Crystal, System, Method, Remark, Result
α-cristobalite SiO2(101) with 4.9 single silanols per nm², "Cl atom (in Cl3H2NW; bonded to W; one of 3 alike) of the adsorbed product of the step O-WCl4* + NH3 → O-WCl3(NH2)* + HCl (earlier: WCl5 binds at O-H and loses Cl as HCl), coverage 0.61 per nm²", HSE06 ΔSCF on r2SCAN+rVV10 geometries, "its lab check passed, but had no case like this; the product may have lower forms", "EB(Cl 2p3/2) (adsorbate-free surface E_vac = 0, calibrated to one experimental line) 204.41 eV"
clean TiN(100) surface, "Cl atom (bonded to Si) of intact adsorbed SiH3Cl, coverage 0.86 per nm²", PBEsol ΔSCF on r2SCAN+rVV10 geometries, "its lab check passed, but had no case like this; at best metastable, as a reacted form is lower; the hole is probably overscreened in this small cell; a charge-transfer final state, so the main line may lie higher", "Cl 2p3/2 binding energy (referenced to the Fermi level, calibrated to one measured line) 199.20 eV"
"hydroxylated monoclinic HfO2(-111) slab carrying 2.3 terminal OH groups, 2.3 bridging OH groups and 2.3 H2O molecules per square nanometer of surface", "Cl atom (in Cl4Si2; bonded to Si; one of 4 alike) of reacted Si2Cl6 (split into Cl4Si2 (on O) and 2 × Cl (on Hf)), coverage 0.76 per nm²", r2SCAN ΔSCF on r2SCAN+rVV10 geometries, "its lab check passed, but had no case like this; other products may be lower", "EB(Cl 2p3/2) (adsorbate-free surface E_vac = 0, calibrated to one experimental line) 204.51 eV"
surface-hydroxylated (0001) α-Al2O3 (areal density of bridging OH = 15.3 nm⁻²), "Cl atom (bonded to W; accepting an H bond from O) of intact adsorbed WOCl4, coverage 0.73 per nm²", r2SCAN ΔSCF on r2SCAN+rVV10 geometries, "its lab check passed, but had no case like this; a bond of the surface opens", "EB(Cl 2p3/2) (adsorbate-free surface E_vac = 0, calibrated to one experimental line) 202.48 eV"
bare monoclinic ZrO2(-111), "Cl atom (bonded to Si) of intact adsorbed SiHCl3, coverage 0.75 per nm²", PBEsol ΔSCF on r2SCAN+rVV10 geometries, "its lab check passed, but had no case like this; at best metastable, as a reacted form is lower", "EB(Cl 2p3/2) (adsorbate-free surface E_vac = 0, calibrated to one experimental line) 204.16 eV"
bare Ir(111) slab, "Cl atom (in Cl2MoO; bonded to Mo) of the adsorbed product of the step MoO2Cl2 → MoOCl2* + O*, coverage 0.98 per nm²", r2SCAN ΔSCF on r2SCAN+rVV10 geometries, "its lab check passed, but had no case like this; the product may have lower forms", "Cl 2p3/2 binding energy (referenced to the Fermi level, calibrated to one measured line) 198.17 eV"
clean AlN(10-10) surface, "Cl atom (bonded to Al of the surface) of reacted Si2Cl6 (split into Cl4Si2 (on Al and N) and 2 × Cl (on Al)), coverage 1.08 per nm²", HSE06 ΔSCF on r2SCAN+rVV10 geometries, "its lab check passed, but had no case like this; other products may be lower", "EB(Cl 2p3/2) (adsorbate-free surface E_vac = 0, calibrated to one experimental line) 202.77 eV"
OH-terminated anatase TiO2(001) (4.7 terminal OH nm⁻²), "Cl atom (bonded to Si; accepting an H bond from O) of intact adsorbed SiH2Cl2, coverage 0.78 per nm²", PBEsol ΔSCF on r2SCAN+rVV10 geometries, "its lab check passed, but had no case like this; the real surface's full reconstruction is left out; partly dissociated, with a bond stretched by over 18%", "EB(Cl 2p3/2) (adsorbate-free surface E_vac = 0, calibrated to one experimental line) 205.29 eV"
"Si0.5Ge0.5(100)-p(2×2) (clean, asymmetric-dimer model)", "Cl atom (in ClH2Si; bonded to Si) of reacted SiH2Cl2 (split into ClH2Si (on Ge) and Cl (on Si)), coverage 0.82 per nm²", PBEsol ΔSCF on r2SCAN+rVV10 geometries, "its lab check passed, but had no case like this; one random arrangement of the alloy; other products may be lower", "EB(Cl 2p3/2) (adsorbate-free surface E_vac = 0, calibrated to one experimental line) 204.48 eV"
bare Rh(111) slab, "Cl atom (in Cl3W; bonded to W, and to Rh of the surface) of the adsorbed product of the step WCl4* → WCl3* + Cl* (earlier: WCl5 dissociates at its bond to Cl), coverage 1.01 per nm²", RPBE ΔSCF on r2SCAN+rVV10 geometries, "its lab check passed, but had no case like this; the product may have lower forms", "Cl 2p3/2 binding energy (referenced to the Fermi level, calibrated to one measured line) 198.84 eV"